Calculated properties

CoPtPd2Si5 in P3m1, -3% uniaxial strain along [0001] by r²SCAN+SOC => density of states N(E) averaged over approximately E_F ± 0.2 eV 0.393 states/eV per atom, E(ε) − E(0) 4.817 meV per atom, uniaxial normal stress (compression negative) -3.054 GPa